Simulation summary

Q: What does r2SCAN+rVV10 give for LiAg5Br8 (I-4)?
A: The wavelength (dip in reflectance) is 650 nm and the reflectance (dip in reflectance) is 4 %.

Q: What does r2SCAN with spin–orbit coupling give for Sr2GeSe4 (P21/m)?
A: The valence spin splitting is 0.00 meV, the valence spin splitting coefficient α is 0.00 eV Å, the conduction spin splitting is 0.00 meV and the conduction spin splitting coefficient α is 0.00 eV Å.

Q: What does DFT (r2SCAN) give for Tl2Cu2HfS4 (C2/m)?
A: The energy of formation is -0.89 eV per atom.

Q: What does r2SCAN+rVV10 give for BaAuCmSe3 (Cmcm)?
A: The volume is 27.0 Å³ per atom.

Q: What does DFT (r2SCAN) give for YbAl$_{2}$Si$_{2}$O$_{8}$ (P-3c1)?
A: The mean Bader basin volume (Yb) is 15.7 Å³, the mean Bader basin volume (Al) is 3.5 Å³, the mean Bader basin volume (Si) is 2.8 Å³ and the mean Bader basin volume (O) is 17.0 Å³.

Task: estimate the DFT (r2SCAN) result for ordered KLi$_{2}$Sb$_{0.5}$P$_{0.5}$ (Pmm2).
Answer: electron density of states mass 0.33 m_e, effective density of conduction states at 300 K 4.8e+18 per cm³, distance to the next conduction band 0.52 eV, hole mass 0.50 m_e, hole density of states mass 1.2 m_e and effective density of valence states at 300 K 3.1e+19 per cm³

Q: What does r2SCAN with spin–orbit coupling give for NaH3As2O7 (C2/m)?
A: The r2SCAN gap with the coupling is 4.27 eV.

Q: What does DFT (r2SCAN) give for MnNi$_{2}$Ir$_{6}$ (P-1)?
A: The nearest neighbours (Mn–Ni) is 2.58 Å, the nearest neighbours (Ir–Ir) is 2.60 Å and the nearest neighbours (Ni–Ir) is 2.61 Å.